First-principles data

r²SCAN gives Fe3Al in Fm-3m a density of 6.70 g/cm³, an energy above competing phases of 46 meV/atom, a cohesive energy of 4.54 eV/atom and a states at Fermi level of 1.13 per eV per atom. When it is measured, the density is 6.72 g/cm³ (DO3, listed for Cr-containing Fe3Al (about 5% Cr, minor Mo, Nb, Zr, B)).
r²SCAN gives ZrTi5N4 in C2/m a shear modulus of 120 GPa and a Young's modulus of 303 GPa.
r²SCAN gives Ca₂AsI (0001) in R-3m an adsorption energy of whole H2 in r2SCAN of -0.11 eV.
r²SCAN+rVV10 gives AgHg₇Cd₁₆Se₁₆S₈ in P1 a density of 6.13 g/cm³, an energy above competing phases of 44 meV/atom, a cohesive energy of 2.57 eV/atom and a states at Fermi level of 0.23 per eV per atom.
HSE predicts that Ba4HfO6 in R-3c has a net moment of 0.00 μB per atom.
r²SCAN gives the (001) surface of Sc4Sn2N in I4/mmm a work function of 3.55 eV.
r²SCAN predicts that calcite-type GaBO₃ (01-18) has a surface energy of 1.15 J/m².
r²SCAN+rVV10 gives Mg3Hg12FeS16 in I-43m a density of 6.45 g/cm³, an energy above competing phases of 61 meV/atom and a cohesive energy of 2.62 eV/atom.
r²SCAN predicts that NdAlGe (110) in I4₁md has a surface energy of 1.07 J/m².
r²SCAN+rVV10 gives TiTaC2 in R-3m an energy of formation of -0.93 eV per atom.
r²SCAN gives quadruple perovskite LaCu₃Ru₄O₁₂ (110) a surface energy of 1.55 J/m².
r²SCAN gives Zr₃P in P4₂/n a net moment of 0.00 μB per atom.
r²SCAN predicts that CoZnSb₂ (02-21) in P-3m1 (non-spin-polarized) has a work function of 4.46 eV.
r²SCAN+rVV10 gives Cs₂Te₂ in Pbam an energy of formation of -1.10 eV per atom.
r²SCAN predicts that Y₃Ge₂ in P4/mbm has an energy of formation of -0.89 eV per atom.
r²SCAN predicts that a neutral Nb vacancy in ilmenite-type LiNbO3 in R-3 (Nb-rich) has a defect formation energy of 12.96 eV.
r²SCAN+rVV10 predicts that In₇SbSe₂₀ in P1 has an energy of formation of -0.39 eV per atom.
r²SCAN predicts that SrPbS₂ in R-3m has a volume of 27.3 Å³ per atom.
r²SCAN gives PdZrF₆ in R-3 a density of 4.20 g/cm³, an energy above competing phases of 40 meV/atom and a cohesive energy of 4.90 eV/atom.
r²SCAN predicts that Cr₃B₂ (211) in P4/mbm has a work function of 4.46 eV.
r²SCAN gives RbNi₅Sb₃ in Cmcm a volume of 18.2 Å³ per atom.
G0W0 with spin-orbit coupling gives Cd3BeTe4 in I-42m a theoretical band gap of 2.09 eV.
r²SCAN predicts that the (101) surface of ErMo2Al4 in I4/mmm has a work function of 3.31 eV.
DD-r²SCANH with spin-orbit coupling predicts that NaCaLuF₆ in P3 has an excess of the least direct gap over the band gap by DD-r2SCANH of 0.00 eV.
r²SCAN gives baddeleyite (ZrO₂) a net moment of 0.00 μB per atom.
r²SCAN+rVV10 predicts that Fe₆CoSi in P4/mmm has an energy of formation of -0.16 eV per atom.
r²SCAN+U gives Ca₁₆CrMo₁₅O₄₈ in P-1 a largest atomic moment of 2.40 μB, a magnetisation of 0.02 T and a lead of parallel spins over the best other order of -47 meV per magnetic atom.
r²SCAN+rVV10 gives the (102) surface of LaNiSb2 in P4/nmm (no spin) a work function of 3.95 eV.
the study of a defect in DD-RSH-CAM (with r²SCAN's lattice and size correction) predicts that interstitial Y in YAG (Y3Al5O12) in Ia-3d has a defect's donor level by DD-RSH-CAM, below the conduction-band bottom of 1.20 eV and a defect's deepest level by DD-RSH-CAM, from the nearer band edge of 1.66 eV.
r²SCAN predicts that CaTi₂N₃ (01-11) in P-3m1 has a work function of 1.44 eV.
r²SCAN gives WRu₃ in P6₃/mmc a shear modulus of 173 GPa and a Young's modulus of 442 GPa.
r²SCANh predicts that Ag₁₂Al₁₁AsSe₁₂S₁₂ in P1 has a theoretical band gap with spin-orbit coupling of 2.32 eV, a density of 4.50 g/cm³ and an energy above competing phases of 34 meV/atom.